Ta5N6 (10-10)/In2O3 (100) was studied in r²SCAN+rVV10 with HSE06 band edges (remark: this method failed a lab check: a barrier's change between two metals on one substrate), where its Schottky barrier Φ_n equals -0.40 eV and its Schottky barrier Φ_p equals 3.01 eV.